First-principles data

Compound, Symmetry, Case, Method, Remark, Result, experiment
D03-ordered triiron aluminide, -, -, DFT (r2SCAN), -, density of states within about 0.2 eV of the Fermi level 0.913 states/eV per atom; mean Fermi velocity 3.092 10⁵ m/s; spin polarisation near the Fermi level -61.03 %; largest spin moment on one atom 2.496 μB, "ordered moment = 1.46 μB (D03, for Fe, Fe1 site)"
rock-salt YSb, Fm-3m, "(001) surface, 15.3 Å film", DFT (PBE), -, density of states within about 0.2 eV of the Fermi level 0.125 states/eV per atom, -
elemental gallium-I, -, "(010) surface, d_slab = 11.7 Å", DFT (r2SCAN), doubtful, density of states within about 0.2 eV of the Fermi level 0.560 states/eV per atom, -
2H-vanadium(IV) sulfide, -, "free-standing 2D crystal, 2L", PBE+D3(BJ), -, density of states within about 0.2 eV of the Fermi level 0.347 states/eV per atom; spin polarisation near the Fermi level -23.55 %; largest spin moment on one atom 0.796 μB, -
orthorhombic ordered NbAs0.5P0.5, Imm2, "(010) surface, d_slab = 5.1 Å", DFT (PBEsol), -, density of states within about 0.2 eV of the Fermi level 0.939 states/eV per atom, -
cubic Li2PdGa, F-43m, -, DFT (PBEsol), -, density of states within about 0.2 eV of the Fermi level 0.358 states/eV per atom; mean Fermi velocity 8.609 10⁵ m/s, -
2H-tantalum disulphide, -, "free-standing 2D crystal, layer count 1", DFT (LDA), -, density of states within about 0.2 eV of the Fermi level 0.732 states/eV per atom, -
orthorhombic ordered Hf0.5Zr0.5Si2, Amm2, "(010) surface, d_slab = 7.4 Å", DFT (PBE), -, density of states within about 0.2 eV of the Fermi level 0.691 states/eV per atom, -
AgCuNiSn, Pmn21, -, DFT (PBE), -, density of states within about 0.2 eV of the Fermi level 0.441 states/eV per atom, -
Al, Fm-3m, "(311) surface, 8.5 Å film", r2SCAN+D3(BJ), -, density of states within about 0.2 eV of the Fermi level 0.428 states/eV per atom, -
rhombohedral Ti2CN, R-3m, -, DFT (PBE), -, density of states within about 0.2 eV of the Fermi level 0.336 states/eV per atom; mean Fermi velocity 5.936 10⁵ m/s, -
hexagonal YGa2, P6/mmm, "(11-20) surface, d_slab = 6.4 Å", DFT (PBEsol), doubtful, density of states within about 0.2 eV of the Fermi level 0.820 states/eV per atom, -
tetragonal ordered CuS0.5Te0.5, P4mm, "free-standing 2D crystal, 3L", DFT (LDA), -, density of states within about 0.2 eV of the Fermi level 0.596 states/eV per atom, -
trigonal CaMn2P2, P-3m1, "(11-20) surface, d_slab = 5.6 Å", DFT (r2SCAN), -, density of states within about 0.2 eV of the Fermi level 0.549 states/eV per atom; spin polarisation near the Fermi level 10.83 %; largest spin moment on one atom 3.256 μB, -
B2 TiRu, Pm-3m, "(110) surface, 6.5 Å film", vdW-DF-cx, -, density of states within about 0.2 eV of the Fermi level 0.764 states/eV per atom, -
Fe5Ni, R-3m, "(11-20) surface, 7.8 Å film", DFT (PBE), -, density of states within about 0.2 eV of the Fermi level 1.083 states/eV per atom; spin polarisation near the Fermi level -56.40 %; largest spin moment on one atom 2.861 μB, -
tetragonal Ca3Hg2, P4/mbm, "(100) surface, d_slab = 8.4 Å", DFT (PBE), -, density of states within about 0.2 eV of the Fermi level 0.692 states/eV per atom, -
monoclinic NbWSi4, C2/m, "(100) surface, d_slab = 8.0 Å", DFT (PBE), -, density of states within about 0.2 eV of the Fermi level 0.620 states/eV per atom, -
tetragonal LaNiBN, P4/nmm, -, DFT (r2SCAN), -, density of states within about 0.2 eV of the Fermi level 0.435 states/eV per atom, -
IrNiSi2, Pmc21, "(010) surface, 17.9 Å film", AM05, -, density of states within about 0.2 eV of the Fermi level 0.378 states/eV per atom, -
rhombohedral In2CTe, R3m, -, DFT (PBEsol), doubtful, density of states within about 0.2 eV of the Fermi level 0.017 states/eV per atom, -
4H-metallic silver, -, "(0001) surface, d_slab = 11.7 Å", DFT (PBEsol), -, density of states within about 0.2 eV of the Fermi level 0.287 states/eV per atom, -
CoCu2, Fm-3m, "(110) surface, 9.8 Å film", DFT (PBEsol), -, density of states within about 0.2 eV of the Fermi level 1.615 states/eV per atom; spin polarisation near the Fermi level -83.94 %; largest spin moment on one atom 1.852 μB, -
Fe3Sn, Fm-3m, "(110) surface, 8.4 Å film", DFT (PBEsol), -, density of states within about 0.2 eV of the Fermi level 0.921 states/eV per atom; spin polarisation near the Fermi level -50.38 %; largest spin moment on one atom 2.582 μB, -
cubic indium metal, Im-3m, "(001) surface, d_slab = 7.4 Å", LDA+SOC, doubtful, density of states within about 0.2 eV of the Fermi level 0.357 states/eV per atom, -
orthorhombic HfTa2Ge2Si4, C222, "(001) surface, d_slab = 6.7 Å", optB86b-vdW, -, density of states within about 0.2 eV of the Fermi level 0.872 states/eV per atom, -
B20 manganese monogermanide, -, "(001) surface, d_slab = 4.8 Å", DFT (PBE), -, density of states within about 0.2 eV of the Fermi level 0.769 states/eV per atom; spin polarisation near the Fermi level -14.49 %; largest spin moment on one atom 2.741 μB, -
Cd, Fm-3m, "(111) surface, 12.6 Å film", DFT (PBEsol), -, density of states within about 0.2 eV of the Fermi level 0.356 states/eV per atom, -
Zr2CN, R-3m, -, DFT (PBEsol), -, density of states within about 0.2 eV of the Fermi level 0.251 states/eV per atom; mean Fermi velocity 8.165 10⁵ m/s, -
trigonal HfSeTe, P-3m1, "free-standing 2D crystal, 2L", DFT (PBE), -, density of states within about 0.2 eV of the Fermi level 0.225 states/eV per atom, -
cobalt monoboride, -, "film, in (010) orientation,, slab thickness of about 11 Å", DFT (PBE), -, density of states within about 0.2 eV of the Fermi level 0.529 states/eV per atom, -
hexagonal hafnium diboride, -, "(11-20) surface, d_slab = 7.8 Å", DFT (LDA), -, density of states within about 0.2 eV of the Fermi level 0.463 states/eV per atom, -